{"formula": "Ga6InP2N2Sb3", "sg": "Cm", "xc": "DFT-LDA", "remark": "doubtful: it includes the strain energy of another functional's geometry", "mixing energy relative to InGa6P4Sb3 and InGa6N4Sb3 in the Cm structure [meV per atom]": 54.40}